{"formula": "LaScTe3 (lanthanum scandium telluride)", "sg": "Pnma, orthorhombic", "xc": "r2SCAN", "average volume per atom [Å³ per atom]": 32.1}
{"formula": "HfBeSi", "sg": "P-6m2", "xc": "r²SCAN+rVV10", "current spin polarization P (majority minus minority) [%]": 0.00, "rms Fermi velocity [10⁵ m/s]": 6.49, "minimum directional plasma frequency [eV]": 2.67, "resistivity × mean free path (ρλ) [10⁻¹⁶ Ω m²]": 44.8, "minimum ρλ over the transport axes [10⁻¹⁶ Ω m²]": 42.2, "ρ × λ (worst-case axis) [10⁻¹⁶ Ω m²]": 46.2}
{"formula": "Ag2SiS3", "sg": "Cmc2_1, orthorhombic", "xc": "r²SCAN+rVV10", "total magnetic moment per atom [μB per atom]": 0.00}
{"formula": "ScIn2S4", "sg": "C2/m", "xc": "r²SCAN+rVV10", "elastic shear modulus [GPa]": 19, "modulus of elasticity [GPa]": 50}
{"formula": "Ta13Nb2 intermetallic", "sg": "P4_2/mnm, tetragonal", "xc": "r2SCAN", "crystallographic density D_x [g/cm³]": 15.20, "E_hull (compound itself excluded from the hull) [meV per atom]": 10, "cohesion energy [eV/atom]": 7.75, "density of states at the Fermi level [per eV per atom]": 0.73}
{"formula": "Sc2SnSbTe2", "sg": "P-4m2", "case": "(101) surface", "xc": "r²SCAN+rVV10", "E_surf [J m-2]": 0.64}
{"formula": "CsNdS2 (cesium neodymium sulfide)", "sg": "P6_3/mmc, hexagonal", "xc": "HSE06", "remark": "4f levels left out", "computed electronic band gap [eV]": 3.07}
{"formula": "BeTi(BO3)2", "sg": "R-3, rhombohedral", "xc": "a search for other structures (r²SCAN, from learned potentials' guesses)", "ΔE from this crystal to the lowest-energy alternative found by structure search [meV per atom]": -135}